Computed values

4H-SnS2, nanosheet, thickness of 4 layers / PBE+D3(BJ) / energy of cleavage 0.34 J/m²
Si2CN4(1 0 0) surface (Aea2), film thickness 8.3 Å / DFT (LDA) / E_vac − E_CBM 3.29 eV